Calculated properties

Formula  Space group  Case  Method  Remark  Result
a-Ga-Zn-O (cation ratio Ga:Zn = 1:2)  -  Ga atom (bonded to 4 O; 2.95 Å from the defect) at an O vacancy (charge 0; the missing O was bonded to 4 Zn; nearest metals Zn at 1.5 Å, Zn at 1.5 Å, Zn at 1.8 Å, Ga at 2.9 Å and Zn at 3.0 Å)  r2SCAN  such values missed their lab check; a learned potential made the glass  quadrupole coupling C_Q of ⁷¹Ga -10.7 MHz; field-gradient asymmetry η 0.67
gaseous NiCp(OH)  -  name: (cyclopentadienyl)(hydroxo)nickel  ωB97X-D3(BJ)  -  shortest Ni-C distance (center to ligand) 2.151 Å; longest Ni-C distance (center to ligand) 2.182 Å; Ni-O distance 1.759 Å; Cp-Ni-O angle 165 degrees
a free-standing (100) film of 6 cation layers cut from θ (C2/m) Al2O3  -  indexed on a 11.8 × 2.9 × 5.6 Å cell, 2×1 cell, with 1 × (O added as a peroxide) on each face per 33 Å² cell  PBEsol on r2SCAN+rVV10 geometries  not checked against measurements  surface energy (mean of both faces, relative to the crystal and free O2 at 0 K) 1.18 J/m2; energy relative to the bulk α (corundum, R-3c) phase and free O2 at 0 K 294.6 meV per cation; energy of the crystal that it was cut from relative to the bulk α (corundum, R-3c) phase 94.7 meV per cation; energy change from the bare film (per O added as a peroxide, taking up O2, negative if favorable) 0.913 eV; magnitude of the difference between its faces' vacuum levels 0.00 eV
an isolated pair of neutral N and Ta atoms  -  lowest electronic state found, relative to the separate atoms  scalar-relativistic PBE0  not checked against measurements  interaction energy (0.2 Å apart) 8081.7 eV; interaction energy (0.25 Å apart) 4924.2 eV; interaction energy (0.3 Å apart) 3202.7 eV; interaction energy (0.35 Å apart) 2150.4 eV; interaction energy (0.4 Å apart) 1480.9 eV; interaction energy (0.45 Å apart) 1048.5 eV
gas-phase dissociative electron attachment e⁻ + LaCl3(OMe2) → LaCl2(OMe2)⁻ + Cl  -  -  PBE0-D3(BJ)//ωB97X-D3(BJ)  not checked against measurements  thermochemical threshold energy at 0 K 4.93 eV
a-Ga-Zn-O (cation ratio Ga:Zn = 1:5)  -  O atom (bonded to 4 Zn; 3.26 Å from the defect) at an O vacancy holding one H (charge +1; as H on metal; the missing O was bonded to 4 Zn; nearest metals Zn at 1.8 Å, Zn at 1.9 Å, Zn at 1.9 Å, Zn at 2.7 Å and Ga at 3.8 Å)  r2SCAN  such values missed their lab check; a learned potential made the glass  quadrupole coupling C_Q of ¹⁷O 5.14 MHz; field-gradient asymmetry η 0.44
CH<sub>3</sub>NH on Al-terminated Al<sub>3</sub>Ti(110)  -  -  rev-vdW-DF2  this method missed its lab check  formation energy (against CH4(g), NH3(g) and H2(g)) -0.16 eV
cubic YRuGa<sub>3</sub>  Pm-3m  r2SCAN structure  LAK + Boltzmann transport with a constant relaxation time  the same calculation in r2SCAN missed its lab check on Hall coefficients for a constant mean free path; the mean Hall coefficient's sign depends on the scattering that is assumed  ordinary weak-field Hall coefficient at 295 K (negative if electron-like) -0.849 ×10⁻¹⁰ m³/C
cubic CoSi<sub>2</sub>  Fm-3m  fluorite-type structure, in biaxial tension in (111), equal strains in the plane, free along its normal  PBEsol  past the first instability in r2SCAN  mean in-plane true stress (at 6% biaxial strain) 18.1 GPa; mean in-plane true stress (at 8% biaxial strain) 22.0 GPa; mean in-plane true stress (at 10% biaxial strain) 25.5 GPa; mean in-plane true stress (at 12% biaxial strain) 28.4 GPa; mean in-plane true stress (at 14% biaxial strain) 30.4 GPa; mean in-plane true stress (at 16% biaxial strain) 31.4 GPa
Cl occupying the oxygen site in underdense a-InGaZnO<sub>4</sub> (ρ = 5.24 g cm⁻³)  -  at an O site originally bonded to Ga at 1.84 Å, Ga at 1.84 Å, Zn at 2.04 Å  HSE06 (relaxed in HSE06)  a learned potential made the glass; not checked against measurements; one site in one model  reaction energy of filling the O vacancy (negative if favourable) (from ½Cl2, charge 0 when empty and +1 when filled, Fermi level at the conduction band minimum) -1.39 eV; reaction energy of filling the O vacancy (negative if favourable) (from ½Cl2, charge +2 when empty and +1 when filled, Fermi level at the conduction band minimum) -2.41 eV
the reaction SiF2I* → SiF2* + I* on Si-terminated tetragonal MoSi2(112)  -  -  RPBE//rev-vdW-DF2  further bonds break past the saddle  activation barrier from the adsorbed reactant 0.82 eV
perovskite (CaTiO<sub>3</sub>)_8 containing 2 Ca-site La and 2 Ti-site Sc  -  one quasi-random cell, stress-free, space group P1  r2SCAN+rVV10  not checked against measurements  mean bond length of Sc 2.060 Å; shortest bond of Sc 1.993 Å; effective coordination number of Sc 5.9; largest displacement of Sc from its ideal site 0.08 Å; largest displacement of O from its ideal site 0.62 Å
wurtzite Al0.75Sc0.25N with Be on 4.17% of the cation sites and O on 4.17% of the anion sites  -  stress-free, one quasi-random Al34Sc12Be2N46O2 cell, lowest unconstrained path found for polarization reversal in 48 formula units  LDA  not checked against measurements  switching barrier 62.8 meV per formula unit
a-HfO<sub>2</sub> with a surface OH coverage of 6.7 per nm²  -  reaction [C2H3O2]* + Ru(tmm)(CO)3 → [C2H3O2]Ru(tmm)(CO)2* + CO (Ru(tmm)(CO)3 = tricarbonyl(trimethylenemethane)ruthenium) at a full inhibitor layer of acetic acid (bound by AcOH + OH* → C2H3O2* + H2O; 6.7 per nm²), less one molecule per cell,, 1.19 nm² cell  HSE06-D3(BJ)//r2SCAN+rVV10  not checked against measurements; an unconfirmed saddle; one patch of a glass that a learned potential made  transition-state energy (relative to the separated reactants) 1.20 eV; activation barrier (from the adsorbed state) 1.76 eV
SiC (4H polytype, (0001) surface, one OH bound to each top Si)  -  tricarbonyl(trimethylenemethane)ruthenium adsorbed, 0.98 nm² cell, gas at 10 Pa  transition-state theory on r2SCAN+rVV10  not checked against measurements; on the hexagonally stacked one of this polytype's two terraces  log10 of the equilibrium fractional coverage by the intact molecule, ignoring reactions (250 °C) -9.1
polar orthorhombic (Pca21) Hf0.5Zr0.5O2 with Sc on 6.25% of the cation sites and compensating vacancies on 1.56% of the O sites  -  (111) film at +3% biaxial strain, one quasi-random Hf15Zr15Sc2O63 cell, lowest unconstrained path found for polarization reversal in 32 formula units  r2SCAN+rVV10  not checked against measurements  switching barrier 14.3 meV per formula unit